{"formula": "ordered Ge0.5Si0.5O2", "sg": "Fmmm, no. 69", "xc": "PBEsol", "mean electron effective mass [m_e]": 0.51}
{"formula": "ordered Sn0.25Si0.75O2", "sg": "Cmmm, no. 65", "case": "chemically ordered, Cmm2", "xc": "SevenNet-l3i5 (machine-learned potential)", "volume [Å³/atom]": 9.1}
{"formula": "ordered Mg0.5Zn0.5O", "sg": "P4/mmm, no. 123", "case": "+3% biaxial strain parallel to (001)", "xc": "LAK", "calculated band gap [eV]": 2.17, "expt.": "Mg0.5Zn0.5O (alloy): band gap = 4.5 eV (film)"}
{"formula": "CrPS4", "case": "2D slab, in-plane strain: +0.5%, biaxial", "xc": "PBEsol", "net magnetic moment [μB/atom]": 0.50}
{"formula": "rock-salt CaTe", "sg": "Fm-3m, no. 225", "xc": "PBEsol", "remark": "without LO-TO splitting", "highest zone-center phonon frequency [cm-1]": 162}
{"formula": "Ga3PAsSb", "sg": "Imm2, no. 44", "xc": "r2SCAN", "formation energy [eV/atom]": -0.35}
{"formula": "Ca2TiMnO6", "sg": "P4/mmm, no. 123", "xc": "r2SCAN", "remark": "not the ground state", "net magnetic moment [μB/atom]": 0.30}
{"formula": "B1 BaTe", "case": "+3.6% [001] uniaxial strain, lateral dimensions fixed", "xc": "GW (G0W0 from PBE)", "calculated band gap [eV]": 2.55}
{"formula": "Ge2SiN4", "sg": "Pm, no. 6", "case": "+3% biaxial strain parallel to (001)", "xc": "PBEsol", "longest distance from N to its first shell of neighbours [Å]": 1.891, "strain normal to the (001) plane [%]": -2.419}
{"formula": "hexagonal GeO2", "xc": "PBE0", "calculated smallest direct gap [eV]": 5.926, "expt.": "band gap = 6.6 eV (hexagonal, quartz type)"}
{"formula": "MoReSn2S8", "sg": "Pmm2, no. 25", "case": "ε_[001] = +0.5%, uniaxial", "xc": "LDA", "density of states within about 0.4 eV of the Fermi level [states/eV per atom]": 0.356}
{"formula": "cubic CsSnBr3", "sg": "Pm-3m", "xc": "MACE-MPA-0 (machine-learned potential)", "remark": "without LO-TO splitting", "highest zone-center phonon frequency [cm-1]": 57}
{"formula": "ordered Ta0.25Nb0.75S2", "sg": "P2/m, no. 10", "case": "-2% biaxial strain parallel to (001)", "xc": "PBE+D3(BJ)", "calculated band gap [eV]": 0.00}
{"formula": "Cd2Au2O5", "sg": "P-3m1, no. 164", "xc": "PBEsol", "density of states within about 0.2 eV of the Fermi level [states/eV per atom]": 0.566}
{"formula": "In2PBr", "sg": "P-6m2", "xc": "LDA", "calculated band gap [eV]": 0.65}
{"formula": "IrCoAl2", "sg": "P4/mmm, no. 123", "case": "ε_[100] = +2.4%, uniaxial", "xc": "LDA", "net magnetic moment [μB/atom]": 0.00}
{"formula": "LuSc6AlN8", "sg": "Pmm2, no. 25", "xc": "PBE", "density [g/cm³]": 5.296, "mean distance to the nearest neighbour [Å]": 2.223, "lattice constant a [Å]": 3.176, "lattice constant b [Å]": 4.535, "lattice constant c [Å]": 12.71, "mean distance from the Lu site to its 6 nearest neighbours [Å]": 2.294}
{"formula": "V2Al", "sg": "P4_2/mnm, no. 136", "case": "-3.6% biaxial strain parallel to (001)", "xc": "PBE", "strain normal to the (001) plane [%]": 3.017}
{"formula": "InGaAlSb3", "sg": "P3m1, no. 156", "case": "-2.4% biaxial strain parallel to (0001)", "xc": "PBEsol", "strain normal to the (0001) plane [%]": 1.350}
{"formula": "ordered NiGe0.25Si0.75", "sg": "R3, no. 146", "case": "+2.4% biaxial strain parallel to (0001)", "xc": "PET-OMat-S (machine-learned potential)", "volume [Å³/atom]": 12.1}
{"formula": "chromite (FeCr2O4)", "xc": "HSE06", "largest spin moment on one atom [μB]": 3.371}
{"formula": "FePtNi", "sg": "P3m1, no. 156", "case": "lattice fixed to that of FeCoNi", "xc": "PBEsol", "largest spin moment on one atom [μB]": 2.405, "Drude plasma energy (mean over directions) [eV]": 7.112, "Drude plasma energy (in the basal plane) [eV]": 7.800, "Drude plasma energy (along c) [eV]": 5.483, "resistivity times mean free path, ρλ (mean over directions) [10⁻¹⁶ Ω m²]": 5.962, "resistivity times mean free path, ρλ (in the basal plane) [10⁻¹⁶ Ω m²]": 4.999}
{"formula": "PdNiSi2", "sg": "Pmn2_1, no. 31", "xc": "PBE", "lattice constant a [Å]": 3.409, "lattice constant b [Å]": 5.435, "lattice constant c [Å]": 5.920, "density [g/cm³]": 6.700, "mean distance to the nearest neighbour [Å]": 2.358, "shortest distance from Ni to its first shell of neighbours [Å]": 2.359}
{"formula": "WTe2", "case": "2D slab", "xc": "PBE", "mean distance to the nearest neighbour [Å]": 2.741, "height between the outermost atoms [Å]": 3.631, "lattice constant a [Å]": 3.557, "mean distance from the Te site to its 3 nearest neighbours [Å]": 2.741}